{"compound": "InGaZnO4 in a low-density amorphous state at 5.53 g/cm³", "system": "O atom (bonded to 1 In, 1 Ga and 1 Zn; 3.34 Å from the defect) at an O vacancy (charge +2; the missing O was bonded to 2 In and 2 Zn; nearest metals In at 2.0 Å, Zn at 2.5 Å, In at 2.6 Å, Zn at 3.1 Å and Zn at 3.3 Å)", "method": "HSE06 on r²SCAN geometries", "remark": "such values missed their lab check; a learned potential made the glass; includes a lasting rearrangement of the glass", "electric quadrupole coupling constant C_Q of the O-17 nucleus [MHz]": -4.42}
{"compound": "Nb-doped InGaZnO4 (R3m, 11.1% of In sites substituted, 1.4×10²¹ cm⁻³)", "system": "crystalline, Ga and Zn in distinct layers, ordered neutral dopants, lattice constants fixed at pristine r2SCAN values, dopant site symmetry m, SOC neglected", "method": "HSE06 on r²SCAN geometries", "remark": "not checked against measurements; another form is close in energy, and other methods may prefer it", "εF − εc for rigid undoped-host bands at matched electron concentration [eV]": 1.329, "density of states at EF with the host bands unperturbed and EF shifted to give the same electron concentration [per eV per cm³]": 2e+21}
{"compound": "amorphous Al2O3/amorphous InGaZnO4 heterostructure", "system": "O atom (bonded to 1 Ga at 1.81 Å, 1 Zn at 1.88 Å and 1 In at 2.16 Å; 1.7 Å into the amorphous InGaZnO4 from the interface) in a stack", "method": "HSE06 ΔSCF", "remark": "atoms' shifts narrowly missed their lab check; one small model of the interface", "O 1s CLS vs. mean BE inside a-InGaZnO4 [eV]": -0.69}
{"compound": "amorphous In-Ga-Zn oxide (In:Ga:Zn = 4:2:3)", "system": "Zn atom (bonded to 4 O; 2.90 Å from the defect) at interstitial H (charge -1; as H on metal; nearest metals In at 1.7 Å, In at 2.1 Å, Zn at 2.9 Å, Ga at 3.0 Å and In at 3.1 Å)", "method": "HSE06 on r²SCAN geometries", "remark": "such values missed their lab check; a learned potential made the glass; usually not the lowest form at this charge", "C_Q (e²qQ/h) of ⁶⁷Zn [MHz]": 32.5}
{"compound": "clean Rh(111)", "system": "F atom (bonded to W; one of 3 alike) of intact adsorbed WF6, surface coverage 1.01 nm⁻²", "method": "r²SCAN+rVV10", "length of the F–W bond [Å]": 1.87, "z coordinate relative to the highest non-hydrogen atom of the slab without adsorbate [Å]": 2.9}
{"compound": "isolated Ru adatom on F-passivated Si(111) with one F per top-layer Si atom", "method": "r²SCAN+rVV10", "remark": "this method missed its lab check on barriers; the search for paths was incomplete; a saddle lies slightly off the traced path; it lies within the top layers, so is no ordinary adatom; may depend on the cell and k-mesh; assumes that the spin changes freely along the path; an idealized termination", "adatom migration barrier for hopping in the most favorable direction [eV]": 1.702}
{"compound": "substitutional fluorine impurity (F_O) in amorphous In2O3", "system": "O site with original O–In bond lengths of 2.05, 2.11, 2.20 and 2.23 Å, EF at the CBM, referenced to ½F2 and ½O2", "method": "DD-PBE0", "remark": "a learned potential made the glass; not checked against measurements; one site in one model", "formation energy of the defect in the +1 charge state [eV]": -1.19}
{"compound": "prereaction complex for Hf(CH3CH2NCH3)4(g) + SiH3OH(g) → Hf(CH3CH2NCH3)3(OSiH3)(g) + CH3CH2NHCH3(g)", "system": "singlet; second reactant: a molecular model of a lone silanol, in its smallest model; surface modeled: silica", "method": "ωB97X-D3(BJ)", "distance between the H and N atoms that become bonded in the reaction [Å]": 3.02, "MBO of the H–N bond that forms in the reaction": 0.00}
{"compound": "ZrGeTe", "space_group": "P4/nmm", "system": "DFT-r2SCAN optimised crystal structure", "method": "LAK", "ρ₀λ product along a (constant mean free path approximation) [×10⁻¹⁶ Ω m²]": 22.3, "(ρ₀λ)_c, constant mean free path [×10⁻¹⁶ Ω m²]": 169, "resistivity-mean free path product ρλ in the constant-λ approximation (from the orientationally averaged conductivity) [×10⁻¹⁶ Ω m²]": 31.4}
{"compound": "2H-aluminum nitride", "system": "interstitial vanadium diffusion, path: the lowest for long-range travel within one plane, charge +2", "method": "r²SCAN", "remark": "depends on the cell's size; a rival form or path lies close; the supercell may bias an open shell's anisotropy; a doubtful electronic state; not checked against measurements", "activation energy for migration under hydrostatic strain, volume change -1.5% [eV]": 2.768, "activation energy for migration under hydrostatic strain, volume change +1.5% [eV]": 2.572, "activation energy for migration under +2% biaxial strain in the (001) plane [eV]": 2.826, "migration energy at -1% strain under uniaxial stress along [100], most favorable orientation [eV]": 2.624, "migration energy at +1% strain under uniaxial stress along [100], most favorable orientation [eV]": 2.693}
{"compound": "intermediate in the aqueous cleavage of the In-O bond of In(OH)2(H2O)-OZn(OH)(H2O)2 (a cluster model of an oxide of In, Ga, Zn or Sn, such as IGZO or ITO) by F⁻", "system": "3 further explicit waters, etchant at 1 mol/L, a path on which the metal first binds the new group; at this point: with the bond whole and a new group other than water on the metal", "method": "ωB97M-V/SMD//B3LYP-D4", "Wiberg bond index of the In–O bond to the leaving group": 0.42, "charge of the central In in Knizia's intrinsic atomic orbital scheme [e]": 1.56, "intrinsic atomic orbital (IAO) charge of the departing oxygen [e]": -1.05, "Wiberg bond order (WBO) of the new indium–fluorine bond": 0.31}
{"compound": "bare Mo(110)", "system": "reaction MoCl5 → MoCl4* + Cl* at a full inhibitor layer of butanoic acid (bound by nPrCOOH → C4H7O* + O* + ½ H2; 3.9 per nm²), less one molecule per cell,, 1.54 nm² cell, gas at 10 Pa", "method": "transition-state theory on optB88-vdW//r²SCAN+rVV10", "remark": "not checked against measurements; other bonds change too; with estimated vibrations", "log10 of the site-normalized net reaction rate in s⁻¹ at 250 °C, with competing channels neglected": 4.1, "log10 of the site-normalized net reaction rate in s⁻¹ at 400 °C, with competing channels neglected": 4.1, "log10 of the site-normalized net reaction rate in s⁻¹ at 550 °C, with competing channels neglected": 4.0}
{"compound": "aqueous species Y(HPO4)(H2O)8⁺", "system": "capped square antiprismatic, singlet, ligand bound by 1 phosphoryl O, protonated at phosphoryl O; ligand, in any protonation state: phosphate", "method": "ωB97M-V/SMD//B3LYP-D4 with no outer waters", "HOMO level [eV]": -9.814, "ε_LUMO (orbital may be diffuse) [eV]": 0.398, "continuum-model energy of solvation [kJ/mol]": -533.3, "dipole moment about the center of mass [D]": 26.40}
{"compound": "orthorhombic Pca2_1 Hf0.5Zr0.5O2:Al (6.25% of cation sites) with compensating vacancies on 1.56% and additional uncompensated vacancies on 3.12% of the O sites", "system": "unstressed, disorder represented by a single Hf15Zr15Al2O61 quasirandom cell", "method": "r²SCAN", "remark": "not checked against measurements; uncertain, as one strain is very soft", "bulk modulus (Voigt–Reuss–Hill average) [GPa]": 189, "modulus of rigidity (Hill average) [GPa]": 85}
{"compound": "amorphous SiO2 with 4.1 OH/nm²", "system": "band of the antisymmetric Si-C stretch of CH3 bonded to Si (mixed with the rock of CH3 bonded to Si; skeletal bend at Si bonded to two C, N and O; one mode per cell) at the reacting site after the step O-H* + SiMe3(NMe2) → O-SiMe2(NMe2)* + CH4, cell area 1.5 nm²", "method": "r²SCAN+rVV10", "remark": "such values missed their lab check in r2SCAN+rVV10; one small patch, and a learned potential made the glass; noisy force constants; the product may have lower forms", "harmonic vibrational frequency [cm^-1]": 812, "harmonic frequency ω of the deuterated analog (D for H) [cm^-1]": 729}
{"compound": "amorphous In-Zn-O with In:Zn = 1:2", "system": "metal atom (of those within 4 Å) whose 1s level changes most at an O vacancy (charge +2)", "method": "r²SCAN", "remark": "such values missed their lab check, which had only other elements; a learned potential made the glass; some sites aren't minima in HSE06; some sites include a lasting rearrangement of the glass", "¹¹⁵In NMR quadrupolar coupling magnitude abs(C_Q), averaged over 4 In sites [MHz]": 251, "min. absolute ¹¹⁵In QCC (C_Q, 4 In sites) [MHz]": 193, "highest absolute value of C_Q(¹¹⁵In) across 4 sites occupied by indium [MHz]": 351, "1σ scatter of absolute ¹¹⁵In C_Q values over 4 sites occupied by In [MHz]": 69}
{"compound": "cubic SiC (3C, F-43m) with 3.12% of the silicon atoms replaced by phosphorus (1.5×10²¹ cm⁻³)", "system": "neutral dopants in a periodic supercell, undoped r2SCAN lattice parameters", "method": "r²SCAN", "remark": "the same calculation in HSE06 missed its lab check", "spin-orbit-induced relative change in m*_opt of the undoped host at equivalent rigid-band electron doping [%]": 0.0}
{"compound": "polar o-Hf0.5Zr0.5O2 with 3.12% of the cations replaced by Co and 1.56% of the O sites left vacant as compensation", "system": "unstressed, one Zr16Hf15CoO63 SQS, uniform polarization inversion, SA-type oxygen displacement across the cation planes, Pbcm structure on the path", "method": "r²SCAN+rVV10", "remark": "not checked against measurements", "barrier height for polarization switching [meV per formula unit]": 142.3, "ΔE between final and initial polarization states, E_final − E_initial, with dopants kept on their original sites [meV per formula unit]": 0.6, "½ΔP on switching, c-axis component [μC/cm2]": 66.2}
{"compound": "gaseous MoH2Cl⁺", "system": "rearranged, cation of: chlorodihydridomolybdenum", "method": "ωB97M-V//ωB97X-D3(BJ)", "ground-state 2S + 1 value": 5}
{"compound": "amorphous In-Ga-Zn oxide (In:Ga:Zn = 2:1:1)", "system": "O atom (bonded to 3 In and 1 Zn; 3.06 Å from the defect) at an O vacancy (charge +2; the missing O was bonded to 2 In and 2 Ga; nearest metals In at 2.2 Å, In at 2.5 Å, Ga at 2.5 Å, Ga at 2.6 Å and In at 3.0 Å)", "method": "r²SCAN", "remark": "such values missed their lab check; a learned potential made the glass; includes a lasting rearrangement of the glass", "electric quadrupole coupling constant C_Q of the O-17 nucleus [MHz]": 2.62, "quadrupolar asymmetry": 0.44}
{"compound": "Al", "space_group": "Fm-3m", "system": "S on Al's site at the intrinsic stacking fault on (111)", "method": "r²SCAN (VASP)", "remark": "not checked against measurements; a lower structure may be missing", "ΔE_seg (site adjacent to the fault plane, nearest position, negative = segregation favored) [eV]": -0.339}
{"compound": "*CH2CC + *O → *CHCC + *OH on Ru(10-11)", "method": "rev-vdW-DF2", "dTS(C-H), breaking bond [Å]": 1.41, "length of the forming H-O bond in the transition state [Å]": 1.28, "magnitude of the imaginary vibrational wavenumber at the saddle point, slab kept rigid [cm^-1]": 1602, "net Bader charge of the adsorbate at the transition state [e]": -1.48, "ZPE correction to the forward barrier [eV]": -0.18}
{"compound": "CuAu-I ordered In0.5Ga0.5As", "system": "As_In, +2 charge state, (001) monolayer superlattice of In and Ga planes approximating the largely random alloy", "method": "r²SCAN", "QTAIM charge of a single As atom 0.0 Å away from the defect centre [e]": 0.07, "mean QTAIM charge q(As) of 4 atoms 2.5 Å from the centre of the defect [e]": -0.43, "mean QTAIM charge q(In) of 4 atoms 4.2 Å from the centre of the defect [e]": 0.70, "mean QTAIM charge q(Ga) of 7 atoms 4.2 Å from the centre of the defect [e]": 0.67}
{"compound": "Si2N2O on (001)-oriented Si", "system": "Si dangling bond (backed by three Si, a centre of the Pb family) near the interface, at a depth of 0.9 Å in the Si from interface 1", "method": "HSE06", "remark": "one site in one model", "net spin polarization N↑ − N↓ in charge state -1 [μB]": 0.00, "nearest-neighbour distance of the Si atom (Si–Si), q = -1 [Å]": 2.354, "IAO partial charge on Si (charge state -1) [e]": -0.31}